Simulation summary

Formula	System	Functional	Remark	Drag-back force on the escaping fragment at 288.87 fs [eV/Å]	Drag-back force on the escaping fragment at 322.61 fs [eV/Å]	Drag-back force on the escaping fragment at 375.05 fs [eV/Å]
fluorinated monoclinic HfO2(001), with 7.6 bridging F per nm²	recoil ejection of Hf from the surface, kick 25° from the outward normal at a random open azimuth to the Hf atom, which has 4 Hf-O and 2 Hf-F bonds to the surface and lies 1.13 Å below the highest atom, 1.06 nm² cell at 0 K, one trajectory after a recoil of 30.67 eV, the departing fragment being the kicked atoms with any ligands that hung on them, less any that have broken away	r²SCAN molecular dynamics	may be off, as the trajectory didn't conserve energy well	0.11	0.76	8.10